First-principles data

crystal; space group; case; functional; result; experimental value
chalcopyrite AlCuS2; I-42d; -; DFT-PBE; theoretical band gap 1.7 eV; band gap 3.4 eV
CoIn9KNi; P-6m2; under biaxial strain of -2.4% in the (10-10) plane; PET-MAD-S 1.6 (machine-learned potential); volume 23 Å³/atom; -
N2VZr; P-3m1; (0001) plane strained biaxially by -4.5%, remaining dimensions unchanged; SevenNet-l3i5 (machine-learned potential); lowest optical phonon at the zone centre (negative if imaginary) 165.1 cm⁻¹; -
TaMnGe4; C2/m; +2.4% uniaxial strain along [010], other dimensions held; DFT-PBEsol; "mean distance to the nearest neighbour 2.648 Å; shortest distance from Mn to its first shell of neighbours 2.623 Å; longest distance from Mn to its first shell of neighbours 2.834 Å"; -